First-principles data

formula  symmetry  case  functional  result
TiPd₆Cu₅  #65  -  r2SCAN  formation energy -0.30 eV/atom
Na2BeO2  P21/c  -  r2SCAN  electrons per atom (filled shells, O 2p) 5.2; band centre from the valence band top (filled shells, O 2p) -1.49 eV
MnInWO₆  #102  -  r²SCAN+U  hole mass (in the ab plane) 1.6 m_e; hole mass (along c) 1.8 m_e
C₁₅H₁₂F₂O₂  #2  -  r²SCAN+rVV10 shifted to the HSE06 gap  onset of direct absorption at 1 per μm 4.06 eV; calculated onset above band gap 0.00 eV; onset of direct absorption at 10 per μm 4.06 eV; direct absorption at 589 nm 0.00 per μm; efficiency of an ideal solar cell 0.5 μm thick by direct absorption 0.0 %
KFe₂Al₃Si₂O₁₀(OH)₂  #1  -  r²SCAN+U  electrons per atom (filled shells, H 1s) 0.3; band centre from the valence band top (filled shells, H 1s) -8.04 eV; electrons per atom (filled shells, Si 3p) 0.9; band centre from the valence band top (filled shells, Si 3p) -5.88 eV; electrons per atom (filled shells, O 2p) 5.2; band centre from the valence band top (filled shells, O 2p) -4.45 eV
Ca₂NiSbO₆  #11  -  r²SCAN+U  states at the Fermi level 0.048 per eV per atom
Hf₃IrSi₃  #12  -  r2SCAN  states at the Fermi level per eV per atom of its element (Hf 5d) 0.62; states at the Fermi level per eV per atom of its element (Ir 5d) 0.48; states at the Fermi level per eV per atom of its element (Si 3p) 0.13
Ra₄ZrRu₃O₁₂  #166  -  r2SCAN  volume 14.7 Å³/atom
WNi₁₄Ge  #123  -  r2SCAN  states at Fermi level with spin-orbit coupling 1.13 per eV per atom
La4Ru2Rh  Fdd2  -  r2SCAN  plasma frequency 1.82 eV; rms Fermi velocity 2.07 ×10⁵ m/s; resistivity times mean free path 33.5 ×10⁻¹⁶ Ω m²; lowest plasma frequency 1.64 eV; highest plasma frequency 2.04 eV; resistivity times mean free path along best axis 26.6 ×10⁻¹⁶ Ω m²
Pd₃BiSe  #74  -  r2SCAN  plasma frequency 4.15 eV; rms Fermi velocity 5.05 ×10⁵ m/s; resistivity times mean free path 15.6 ×10⁻¹⁶ Ω m²; lowest plasma frequency 3.55 eV; highest plasma frequency 4.72 eV; resistivity times mean free path along best axis 13.1 ×10⁻¹⁶ Ω m²
La₃RhIr₂Sn₃  #189  119Sn Mössbauer spectrum  r2SCAN  isomer shift against CaSnO3 or SnO2 (Sn) 1.80 mm/s; quadrupole splitting (Sn) 0.89 mm/s; field gradient Vzz (Sn) -10.5 ×10²¹ V/m²; field gradient's asymmetry (Sn) 0.41
KTlAsSe3  Pmmn  -  r²SCAN+rVV10  interband ε2 (0.5 eV) 0.41; interband ε2 (0.75 eV) 1.7; interband ε2 (1 eV) 1.4; interband ε2 (1.25 eV) 1.3; interband ε2 (1.5 eV) 1.3; interband ε2 (2 eV) 2.2
Ba₂Au₃Bi  #69  -  r2SCAN  calculated band gap with spin-orbit coupling 0.00 eV
Ca₃Mg₉Ag₂  #71  -  r2SCAN  field gradient Vzz (Ag) -5.44 ×10²¹ V/m²; field gradient's asymmetry (Ag) 0.53
Fe5Co3  Im-3m  -  r2SCAN  log moment slope with log volume 0.41; hydrostatic bulk modulus 200 GPa